compound  symmetry  case  functional  remark  result
CH2OH* → HCHO* + H* on Co/Si-terminated CoSi2(110)  -  -  optB88-vdW//rev-vdW-DF2  not checked against measurements  reaction energy (each species adsorbed separately) -0.72 eV
amorphous phase of In-Ga-Zn-O with 1:2:1 cation stoichiometry  -  O atom (bonded to 1 In, 1 Ga and 1 Zn; 3.37 Å from the defect) at an O vacancy holding one H (charge -1; as H on metal; the missing O was bonded to 1 In, 2 Ga and 1 Zn; nearest metals Ga at 1.6 Å, In at 1.8 Å, Ga at 2.1 Å, Zn at 2.6 Å and Zn at 3.6 Å)  LAK on r2SCAN geometries  such values missed their lab check; a learned potential made the glass; metals trap two of the electrons, and in HSE06 such forms are almost never as stable as charge +1  quadrupole coupling C_Q of ¹⁷O 4.36 MHz
BN  F-43m  C on N's site, charge 0, spin 1/2, about C3v symmetry, nucleus: N with 4 B at 1.56 to 1.59 Å, 2.5 Å from the atom with the most spin, mean of 3 alike  PBEsol on HSE06 geometries  -  isotropic ¹⁴N hyperfine coupling a 4.42 MHz; axial ¹⁴N hyperfine coupling b (A∥ = a + 2b) 3.02 MHz; quadrupole coupling eQVzz/h of ¹⁴N 0.27 MHz; net spin on the atom (in its Voronoi cell) 0.049 electrons
gaseous PCl2(SH)  -  name: dichloro(sulfanyl)phosphine  binary-encounter-Bethe (BEB) theory on Hartree-Fock orbitals with an ωB97M-V threshold  not checked against measurements  total electron-impact ionization cross section at 10 eV 0.0288 Å²; total electron-impact ionization cross section at 12 eV 0.505 Å²; total electron-impact ionization cross section at 15 eV 1.94 Å²; total electron-impact ionization cross section at 20 eV 5.12 Å²; total electron-impact ionization cross section at 30 eV 9.33 Å²; total electron-impact ionization cross section at 50 eV 12.5 Å²
the second intermediate in the aqueous cleavage of the Ge-O bond of GeH(GeH3)2-OH (a cluster model of germanium) by HF2⁻  -  3 further explicit waters, etchant at 1 mol/L, associative path; at this point: adduct  B3LYP-D4/C-PCM  -  Ge-O distance (bond to the leaving group) 2.468 Å; Ge-F distance (new bond) 1.889 Å; angle between the new bond and the bond to the leaving group 175 degrees
HCl-covered MgO(100) (2.8 HCl/nm², initially bare)  -  removal of one surface atom as H2O(g), 1.41 nm² surface cell  HSE06//r2SCAN+rVV10  not checked against measurements; a rebuilt layer, which a real surface needn't reach; an upper bound  removal energy (at the easiest site found, with any ligands taken from the surface) 1.58 eV
cubic diamond (C)  -  substitutional F (F_C)  HSE06  this charge state isn't settled  distance from the F atom to its nearest neighbour, C (charge +2) 1.48 Å; displacement of the F atom from the lattice site (charge +2) 0.26 Å; distance from the F atom to its nearest neighbour, C (charge -2) 1.29 Å; displacement of the F atom from the lattice site (charge -2) 0.52 Å
the reaction Ru(acac)2* → Ru(acac)* + acac* on Al-terminated RuAl(100)  -  acac: acetylacetonate  harmonic transition-state theory on r2SCAN+rVV10//rev-vdW-DF2  the same calculation in rev-vdW-DF2 missed its lab check on barriers  log10 of the forward rate constant in s⁻¹ (200 °C) 3.8; log10 of the forward rate constant in s⁻¹ (300 °C) 5.5; log10 of the forward rate constant in s⁻¹ (400 °C) 6.7; log10 of the backward rate constant in s⁻¹ (300 °C, per site at unit coverages) 12.1
In-substituted 3C-SiC (F-43m, 0.926% of the C sublattice, dopant concentration 4.5×10²⁰ cm⁻³)  -  without spin-orbit coupling, periodic arrangement of neutral dopant atoms, undoped bulk r2SCAN cell dimensions  r2SCAN  not checked against measurements  theoretical mean energy of the majority-spin In p level in the gap (above the valence band edge) 1.21 eV; theoretical bottom of the majority-spin In p level in the gap (above the valence band edge) 1.16 eV; theoretical top of the majority-spin In p level in the gap (above the valence band edge) 1.27 eV; filling of the majority-spin In p level in the gap 100 %; share on In of the majority-spin In p level in the gap 30 %
one Au atom on free-standing monolayer GaSe with one Se vacancy in the upper face  -  where it lands from above, in a periodic sheet of 63 atoms  HSE06+rVV10 on r2SCAN+rVV10 geometries  -  highest filled level relative to the vacuum (on the atom's side) -4.64 eV; lowest empty level relative to the vacuum (on the atom's side) -3.81 eV
β-Si3N4(0001) with 6.0 F and 6.0 NH per nm²  -  surface F atom (bonded to Si, and to Al of the adsorbate; 0.1 Å below the adsorbate-free surface's top heavy atom) beside reacted AlMe2(OiPr) (split into C4H10AlFO (with F from the slab, on F) and CH3 (on Si)), adsorbed at an areal density of 0.67/nm²  HSE06 ΔSCF on r2SCAN+rVV10 geometries  its lab check passed, but had no case like this; other products may be lower  core-level F 1s binding energy (from the vacuum level of the adsorbate-free surface, calibrated to one measured line) 693.13 eV
conversion of cyclo[CH2CH2CH2CHCH]* to cyclo[CH2CH2CHCHCH]* + H* over PtSi(011) (Si-terminated, axes chosen so that b < a < c)  -  -  rev-vdW-DF2  this method missed its lab check; no saddle, as the path falls straight to the products  energy of the proposed path's top above the adsorbed reactant 1.12 eV; energy of the proposed path's top relative to the gas-phase reactant -0.72 eV
monoclinic HfO2(010) between Mo(110) electrodes with 5.6 more O per nm²  -  model's 2 Mo atoms bonded to six Mo and three O in the electrode in a stack  PBEsol on r2SCAN geometries  atoms' shifts narrowly missed their lab check; one small model of the interface  mean initial-state Mo 3d binding-energy shift (relative to the mean line inside the electrode) 0.67 eV; lowest initial-state Mo 3d binding-energy shift (relative to the mean line inside the electrode) 0.63 eV; highest initial-state Mo 3d binding-energy shift (relative to the mean line inside the electrode) 0.70 eV
amorphous Ga-Zn mixed oxide with a molar Ga-to-Zn ratio of 5:1  -  O atom (bonded to 2 Ga and 1 Zn; 2.88 Å from the defect) at interstitial H (charge -1; as H on metal; nearest metals Ga at 1.7 Å, Ga at 2.0 Å, Ga at 2.5 Å, Zn at 2.9 Å and Ga at 3.1 Å)  r2SCAN  such values missed their lab check; a learned potential made the glass; usually not the lowest form at this charge  quadrupole coupling C_Q of ¹⁷O 3.38 MHz; field-gradient asymmetry η 0.20
an isolated pair of neutral Hf and Pt atoms  -  lowest electronic state found  scalar-relativistic r2SCAN  -  energy of the next electron configuration found above the lowest (0.45 Å apart) 0.38 eV; energy of the next electron configuration found above the lowest (0.5 Å apart) 0.75 eV; energy of the next electron configuration found above the lowest (0.6 Å apart) 0.05 eV; energy of the next electron configuration found above the lowest (0.7 Å apart) 0.08 eV; energy of the next electron configuration found above the lowest (0.8 Å apart) 0.34 eV; energy of the next electron configuration found above the lowest (0.9 Å apart) 0.72 eV
β-Ga2O3(010) slab with a fluorinated surface holding 11.6 F per nm²  -  reaction Ga* + 3 F* + 3 Al(CH3)3(g) → Ga vacancy + Ga(CH3)3(g) + 3 AlF(CH3)2(g) at a top Ga atom (originally bonded to 3 F and 2 O), 1.37 nm² surface cell  ωB97M-V//r2SCAN+rVV10  r2SCAN+rVV10 missed its lab check on which materials etch; the surface is metastable, as it has a lower form  overall reaction energy per atom removed 1.37 eV
methyl-terminated amorphous SiO2 with residual OH (2.8 Si-CH3 and 1.4 OH per nm²), a model of SiOCH  -  reaction O-H* + SiMe2(nOct)(NMe2) → O-SiMe2(nOct)* + HNMe2 (SiMe2(nOct)(NMe2) = (dimethylamino)dimethyl(octyl)silane), 2.90 nm² supercell  r2SCAN+rVV10  this method missed its lab check on barriers; one patch of a glass that a learned potential made; the slab may have a lower form  activation barrier (from the adsorbed state) 0.64 eV; transition-state energy (relative to the separated reactants) -0.48 eV
ionizing electron–Se(SiH3) collision yielding SiH3⁺ + Se + 2e in the gas phase  -  -  ωB97M-V//ωB97X-D3(BJ)  not checked against measurements  thermochemical threshold energy at 0 K 11.16 eV
Ru(CH2CHCHCH)(ads) → Ru(ads) + CH2CHCHCH(ads) on Ru(0001)  -  -  harmonic transition-state theory on optB88-vdW//rev-vdW-DF2  the same calculation in rev-vdW-DF2 missed its lab check on barriers  log10 of the forward rate constant in s⁻¹ (200 °C) 7.5; log10 of the forward rate constant in s⁻¹ (300 °C) 8.4; log10 of the forward rate constant in s⁻¹ (400 °C) 9.1; log10 of the backward rate constant in s⁻¹ (300 °C, per site at unit coverages) 6.7
GaF3(01-12) surface at its five-coordinated site  -  reaction Ga(OCH3)2* + F* + Si(CH3)3(OCH3)(g) → Ga(OCH3)3* + SiF(CH3)3(g) at a top Ga atom (originally bonded to 5 F), 2.01 nm² surface cell  ωB97M-V//r2SCAN+rVV10  not checked against measurements; a state may be metastable  reaction energy of the ligand's uptake -0.01 eV
clean Co(0001)  -  reaction Ta(NMe2)5 → Ta(NMe2)4* + NMe2* (Ta(NMe2)5 = pentakis(dimethylamido)tantalum), 0.84 nm² supercell  optB88-vdW//r2SCAN+rVV10  r2SCAN+rVV10 missed its lab check on barriers; crowded by its periodic images  activation barrier (from the adsorbed state) 0.93 eV; transition-state energy (relative to the separated reactants) -0.55 eV
near-interfacial V_O in an amorphous Al2O3/InGa3Zn2O8 bilayer, both layers amorphous  -  site with 1 Ga, 2 In and 1 Zn neighbors in amorphous InGa3Zn2O8, 6.5 Å away from interface 2, electron chemical potential at the a-InGa3Zn2O8 VBM, with respect to O2 molecules  r2SCAN  one site in one model; not checked against measurements  formation energy (charge +1) 3.18 eV; formation energy (charge 0) 4.32 eV
3-atom Rh cluster on the TiN(111) surface terminated with a monolayer of NH substituting for the next N layer  -  without surface reaction  RPBE  the same calculation in r2SCAN+rVV10 missed its lab check; rests on an intact structure that is metastable against reacting with the surface; an idealized termination  energy of the heaped or upright form less the flat-lying form -0.86 eV
monoclinic ZrO2  No. 14  Si incorporated on the Zr sublattice (Si_Zr), charge -1, spin 1/2, about C1 symmetry, nucleus: O with 1 Si at 1.66 Å and 2 Zr at 2.13 to 2.22 Å, 1.66 Å from the atom with the most spin  r2SCAN on HSE06 geometries  in a test radical the isotropic part was over 25% off the all-electron value  isotropic ¹⁷O hyperfine coupling a -63.8 MHz; axial ¹⁷O hyperfine coupling b (A∥ = a + 2b) -8.38 MHz
vanadium on W's site beside a vacancy of S in free-standing monolayer 2H-WS2  -  -  HSE06  such values missed their lab check  transition level above valence band (+1/0) -0.18 eV; transition level below conduction band (+1/0) 2.54 eV; transition level relative to the vacuum level (+1/0) -6.29 eV; transition level above valence band (0/-1) 0.84 eV; transition level below conduction band (0/-1) 1.52 eV; transition level relative to the vacuum level (0/-1) -5.27 eV
near-interfacial V_O in an amorphous HfO2/InGaZnO4 bilayer, both layers amorphous  -  mixed Ga/In/Zn coordination (1/1/1), 2.7 Å inside a-InGaZnO4 from interface 1  r2SCAN  one site in one model; a lower structure may be missing; the same calculation in HSE06 missed its lab check  effective correlation energy U (charge +1) -0.47 eV
splitting of chemisorbed SiFI2 into adsorbed SiI2 and a fluorine adatom on Si-terminated Mo3Si(110)  -  -  harmonic transition-state theory on optB88-vdW//rev-vdW-DF2  the same calculation in rev-vdW-DF2 missed its lab check on barriers  log10 of the forward rate constant in s⁻¹ (200 °C) 1.2; log10 of the forward rate constant in s⁻¹ (300 °C) 3.2; log10 of the forward rate constant in s⁻¹ (400 °C) 4.6; log10 of the backward rate constant in s⁻¹ (300 °C, per site at unit coverages) 5.9
Zn/Si co-doped rocksalt GaN with 25% Zn and 25% Si on the cation sites  -  relaxed lattice parameters and positions (zero stress), one Ga24Zn12Si12N48 SQS, no configurational averaging  r2SCAN  the same calculation in r2SCAN+rVV10 missed its lab check  energy relative to the wurtzite phase 848.1 meV per formula unit
formation of H* and N* from NH* on a HfN(100) slab whose termination exposes both Hf and N atoms  -  -  harmonic transition-state theory on RPBE//rev-vdW-DF2  the program warned about an electronic state  log10 of the forward rate constant in s⁻¹ (200 °C) -10.6; log10 of the forward rate constant in s⁻¹ (300 °C) -6.6; log10 of the forward rate constant in s⁻¹ (400 °C) -3.7; log10 of the backward rate constant in s⁻¹ (300 °C, per site at unit coverages) 2.2
gaseous GeMe3(NH2)  -  -  PBE0-D3(BJ)  -  shortest Ge-C distance (centre to ligand) 1.944 Å; longest Ge-C distance (centre to ligand) 1.955 Å; Ge-N distance (centre to ligand) 1.850 Å; intrinsic atomic orbital charge on the central Ge 1.14 e; Bader charge on the central Ge 1.76 e
amorphous form of In2O3  -  O atom (bonded to 4 In at 2.08 to 2.27 Å), melt-quench model no. 4, without defects  LAK on r2SCAN geometries  such values missed their lab check; a learned potential made the glass  quadrupole coupling C_Q of ¹⁷O -2.68 MHz
amorphous HfSiO4 network  -  one H2 molecule, transition state at the bottleneck of one cell, in a ring of 2 Hf, 4 Si and 6 O atoms, centered 2.23 Å from the nearest atom of the unperturbed glass, shortest contact H–O 2.12 Å  r2SCAN+rVV10  a learned potential made the glass  harmonic wavenumber of the guest with the glass held still (highest mode) 4410 cm-1; harmonic wavenumber of the guest with the glass held still (2nd highest mode) 720 cm-1; harmonic wavenumber of the guest with the glass held still (3rd highest mode) 490 cm-1; harmonic wavenumber of the guest with the glass held still (4th highest mode) 440 cm-1; harmonic wavenumber of the guest with the glass held still (5th highest mode) 310 cm-1